Computed values

HSE06 ΔSCF on r²SCAN+rVV10 geometries run on clean monoclinic ZrO2(-111) slab, Si atom (bonded to 4 Cl, and to O of the surface) of intact adsorbed SiCl4, coverage 0.75 × 10¹⁴ cm⁻² (remark: its lab check passed, but had no case like this; at best metastable, as a reacted form is lower) finished: Si 2p3/2 BE (vs. E_vac of the adsorbate-free surface, one-point calibration to experiment) = 108.28 eV
r²SCAN ΔSCF on r²SCAN+rVV10 geometries run on amorphous SiO2 with 4.1 OH per nm², Si atom (in CH5OSi; bonded to H, O and C, and to O of the surface) of the adsorbed product of the step O-SiHMe(OEt)* + H2O → O-SiHMe(OH)* + EtOH (earlier: SiHMe(OEt)2 binds at O-H and loses OEt as EtOH), coverage 0.69 per nm² (remark: its lab check passed, but had no case like this; one small patch, and a learned potential made the glass; the surface is metastable, as it has a lower form; the product may have lower forms) finished: Si 2p3/2 BE (vs. E_vac of the adsorbate-free surface, one-point calibration to experiment) = 107.69 eV, Si 2p3/2 binding energy shift relative to the substrate peak = -1.17 eV, Si 2p3/2 XPS shift due to initial-state effects, measured from the substrate's own peak = -1.28 eV, final-state component of the Si 2p3/2 CLS (referenced to the substrate line) = 0.11 eV